[DFT (LDA)] D019 Ti3Sn (P63/mmc), Pb atom occupying a Sn lattice site (Pb_Sn), 1 in 6 (remark: doubtful: it includes the strain energy of another functional's geometry): substitution energy = 0.91 eV
[OFR2] tetragonal Pd5SnP (P4/mmm), In atom occupying a Sn lattice site (In_Sn), 1 in 4 (remark: doubtful: it includes the strain energy of another functional's geometry): substitution energy = -0.35 eV
[DFT-r2SCAN] orthorhombic BaCoSi2 (Pmmn), Sr atom occupying a Ba lattice site (Sr_Ba), 1 in 8: substitution energy = 0.07 eV
[DFT-PBEsol] C54 TiSi2 (Fddd), Sn atom occupying a Ti lattice site (Sn_Ti), 1 in 12: substitution energy = 4.71 eV
[MS0] trigonal TaB2 (P-3m1), Ni atom occupying a Ta lattice site (Ni_Ta), 1 in 18 (remark: doubtful: it includes the strain energy of another functional's geometry): substitution energy = 0.89 eV
[TM] wurtzite-stannite Cu2CdSiS4, Fe atom occupying a Cu lattice site (Fe_Cu), 1 in 8 (remark: doubtful: it includes the strain energy of another functional's geometry): substitution energy = 0.77 eV
[DFT-r2SCAN] orthorhombic TiB (Pnma), O atom occupying a B lattice site (O_B), 1 in 16: substitution energy = -1.52 eV
[r²SCAN+rVV10] trigonal HfPd3Te7Se (P3m1), Ni atom occupying a Pd lattice site (Ni_Pd) (site 3 of 3), 1 in 9: substitution energy = 0.25 eV